crystal & space group & system & method & remark & lowest plasmon energy for the electric field along the most conductive direction or averaged over directions [eV] \\
\hline
ThPtP & P-6m2 & wavelength: 633, thickness: 10 & PBEsol, for the best-conducting or the mean polarisation & above a zero of ε1 at 1.00 eV that is too damped to count & 15.39 \\
Li9Pb7 & P4/mmm & wavelength: 633, thickness: 10 & r2SCAN, for the best-conducting or the mean polarisation & - & 12.46 \\
Ba2TiNbO5S & P4mm & wavelength: 633, thickness: 10 & r2SCAN, for the best-conducting or the mean polarisation & - & 1.25 \\
tetragonal intermetallic LiY₂Zn₂ & P4/mbm & - & r2SCAN, for the best-conducting or the mean polarisation & - & 4.14 \\
orthorhombic CaTe₂Br & Cmcm & wavelength: 633, thickness: 10 & r2SCAN+rVV10, for the best-conducting or the mean polarisation & - & 3.55 \\
tetragonal intermetallic Mg₃In & I4/mmm & - & r2SCAN, for the best-conducting or the mean polarisation & - & 11.53 \\
cubic Mg₂RhSi (magnesium rhodium silicide) & F-43m & - & r2SCAN, for the best-conducting or the mean polarisation & above a zero of ε1 at 1.56 eV that is too damped to count & 16.65 \\
tetragonal intermetallic Sc₂Ni₂Sn & P4/mbm & - & r2SCAN+rVV10, for the best-conducting or the mean polarisation & above a zero of ε1 at 2.24 eV that is too damped to count & 14.83 \\
NaHg & Pmma & wavelength: 800, thickness: 10 & PBEsol, for the best-conducting or the mean polarisation & - & 1.96 \\
MoSi & P4/nmm & wavelength: 633, thickness: 10 & PBEsol, for the best-conducting or the mean polarisation & above a zero of ε1 at 0.82 eV that is too damped to count & 22.34 \\
hexagonal intermetallic LiMgGa & P-62m & - & r2SCAN, for the best-conducting or the mean polarisation & - & 12.52 \\
BaAg2 & P6/mmm & - & r2SCAN, for the best-conducting or the mean polarisation & - & 7.52 \\
Tl3Ag2Te6 & I4/mmm & - & r2SCAN+rVV10, for the best-conducting or the mean polarisation & above a zero of ε1 at 2.46 eV that is too damped to count & 12.72 \\
MgIn2 & I41/amd & - & r2SCAN, for the best-conducting or the mean polarisation & - & 11.53 \\
trigonal HgTi₂Si₂N₅ & P3m1 & - & r2SCAN+rVV10, for the best-conducting or the mean polarisation & - & 14.82 \\
cubic intermetallic Ti₆Cu₈Be₁₅ & Fm-3m & - & r2SCAN, for the best-conducting or the mean polarisation & above a zero of ε1 at 0.74 eV that is too damped to count & 16.82 \\